Computed values

amorphous InGaZnO4 (cooled at 3 K/ps), O atom (neighbours Ga at 1.87 Å (which has 4 O), Zn at 2.13 Å (4 O), In at 2.27 Å (5 O), In at 2.53 Å (4 O); 1.94 Å from the defect) at an O vacancy (charge +1; the missing O was bonded to 2 In and 1 Zn; nearest metals In at 2.0 Å, In at 2.1 Å, Zn at 2.1 Å, Ga at 2.9 Å and Zn at 3.4 Å) | HSE06 on r2SCAN geometries (remark: not checked against measurements; a learned potential made the glass; this form is never the stable one in HSE06) | A$_{iso}$(¹⁷O) -77.5 MHz | smallest-magnitude principal component of the oxygen-17 hyperfine interaction -71.1 MHz | principal ¹⁷O HFCC (middle in magnitude) -71.7 MHz | ¹⁷O HFC tensor principal value of greatest magnitude -89.8 MHz